Simulation summary

| Crystal | Symmetry | System | Method | Remark | Result |
|---|---|---|---|---|---|
| hydrogen loss from adsorbed C2H4 (C2H4* → CH2CH* + H*) on the Si/Ti-terminated C54-TiSi2(131) slab with bulk axes a < b < c | - | - | optB88-vdW//rev-vdW-DF2 | the same calculation in rev-vdW-DF2 missed its lab check; the barrier may be too low, as DFT didn't follow the whole path | energy barrier for the surface reaction from the adsorbed initial state 0.87 eV; transition-state level on the energy profile, with the gas-phase reactant as zero -0.44 eV |
| alpha-quartz silica | P3_221, #154 | iron interstitial (Fe_i), charge +1, spin 3/2, about C2 symmetry, nucleus: Fe with 4 O at 2.11 Å, part of the defect and with the most spin | r²SCAN on HSE06 geometries | transition-metal guests' couplings missed their lab check; the orbital term is left out, and may be large | A_iso(⁵⁷Fe) -31.4 MHz; ⁵⁷Fe dipolar hyperfine parameter A_dip (A∥ = A_iso + 2A_dip) -1.38 MHz |
| beta-silicon nitride | - | nitrogen-on-silicon antisite (N_Si), charge +2, spin 1/2, about Cs symmetry, nucleus: Si with 4 N at 1.73 to 1.75 Å, 3.35 Å from the atom with the most spin, mean of 2 alike | r²SCAN on HSE06 geometries | the isotropic part lacks core polarization | isotropic HFCC of ²⁹Si 3.11 MHz; b(²⁹Si) (A∥ = a + 2b) -0.61 MHz |
| 4H-silicon carbide | P6_3mc, #186 | hydrogen–oxygen defect pair (H_i–O_C), 4H polytype, charge +1, C1 symmetry, local vibrational mode: the 2nd highest of 4, a bend or wag of H across its bonds to Si and Si | DFT (r2SCAN) | the structure may be metastable in r2SCAN | harmonic vibrational frequency 1089 cm^-1; ω_harm (¹⁶O→¹⁸O at defect O) 1085 cm^-1 |
| amorphous indium zinc oxide with an atomic In:Zn ratio of 1:3 | - | H atom (neighbours Zn at 1.76 Å (which has 3 O), In at 1.85 Å (5 O); nearest O at 2.54 and 2.71 Å) at an O vacancy holding two H (charge +2; as one H on metal and a hydroxyl; the missing O was bonded to 3 In and 1 Zn; nearest metals Zn at 2.1 Å, In at 2.1 Å, In at 2.2 Å, In at 2.7 Å and Zn at 2.8 Å) | DFT (r2SCAN) | such values missed their lab check, which had only other elements; a learned potential made the glass | ²H C_Q 0.052 MHz; quadrupolar asymmetry parameter η_Q 0.48 |
| gaseous InMe3 | - | name: trimethylindium (TMIn) | ωB97X-D3(BJ) | - | ZPE 2.881 eV |
| the Si vacancy on Si/W-terminated W5Si3-type W5Si3(101) | - | ideal cut | DFT-PBEsol | the same calculation in r2SCAN missed its lab check on pure metals' adatoms; its lowest form is W vacancy plus W on Si's site; another, rearranged cut of this plane is lower; this ideal face wouldn't be stable in equilibrium | E_m∥, migration barrier in the [-1-11] direction 1.86 eV; diffusion activation energy parallel to [-1-11], including the defect formation energy, for the stoichiometric crystal at 300 °C 3.77 eV; transition-state energy relative to the unreconstructed defect for migration along [-1-11] 1.77 eV; hopping barrier across [-1-11] 2.11 eV; activation energy Q for diffusion transverse to [-1-11], formation plus migration, at exact stoichiometry and 300 °C 4.02 eV; E_TS − E(lowest metastable state) on the migration path across [-1-11] 2.02 eV |
| fluorine-terminated Ge(111) surface | - | reaction H2(g) + F* → H* + HF(g) (exchange with a surface group; the two bonds swap partners) at a surface Ge atom, 1.25 nm² surface cell | transition-state theory on HSE06-D3(BJ)//r²SCAN+rVV10 | not checked against measurements | log10 of the gas-surface reaction rate in s⁻¹ per free site at a reactant gas pressure of 1 Torr and 300 °C -10.0; log10 of the gas-surface reaction rate in s⁻¹ per free site at a reactant gas pressure of 1 Torr and 400 °C -7.9; log10 of the gas-surface reaction rate in s⁻¹ per free site at a reactant gas pressure of 1 Torr and 500 °C -6.3 |
| the product complex of the gas-phase silylation RuCp2 + SiH4 → Ru(SiH3)Cp + CpH | - | singlet | ωB97X-D3(BJ) | - | distance between the Ru and C atoms whose bond is broken in the reaction 2.12 Å; ruthenium-carbon bond order from Mayer analysis for the bond that the reaction breaks 2.38; distance between the H and Si atoms whose bond is broken in the reaction 2.45 Å; hydrogen-silicon bond order from Mayer analysis for the bond that the reaction breaks 0.00; Ru–Si distance (bond formed in the reaction) 2.38 Å; MBO of the Ru–Si bond that forms in the reaction 0.78 |
| hydroxylated wurtzite ZnO(0001), with 5.6 bridging OH per nm² | - | etch step *Zn + *OH + HCl(g) → *Zn-Cl + H2O(g) (HCl turning OH into H2O), 1.08 nm² surface cell | ωB97M-V//r²SCAN+rVV10 | not checked against measurements; no saddle was found; the polar slab has an unscreened field | overall activation barrier including product desorption (maximum energy increase from any state to a subsequent one) 1.02 eV |
| surface step CH2C(C)CCH(ads) → CH2CC(ads) + CHC(ads) on CsCl-structured RuSi(110) with mixed Ru/Si termination | - | - | RPBE//rev-vdW-DF2 | - | energy barrier for the surface reaction from the adsorbed initial state 1.29 eV |
| gaseous SeOCl2 | - | name: dichlorooxoselenium | B2GP-PLYP-D3(BJ)//ωB97X-D3(BJ) | not checked against measurements | vertical ionization energy 11.26 eV; adiabatic ionization energy 10.97 eV; vertical EA 0.87 eV; vertical electron detachment energy of the anion 4.23 eV |